r²SCAN predicts that Y5As4P [I4/m] has a highest phonon energy of 34 meV.